First-principles data

We ran r²SCAN on an In atom (bonded to 4 O; to 5 O without the defect; 2.27 Å from the defect) at an O vacancy (charge +2; the missing O was bonded to 2 In, 1 Ga and 1 Zn; nearest metals In at 2.3 Å, Zn at 2.4 Å, In at 2.4 Å, Ga at 2.7 Å and Zn at 3.2 Å) in amorphous InGaZnO4 (cooled at 3 K/ps) (remark: such values missed their lab check, which had only other elements; a learned potential made the glass) and found that its ¹¹⁵In NQCC (C_Q) is 373 MHz and its EFG asymmetry parameter η is 0.34.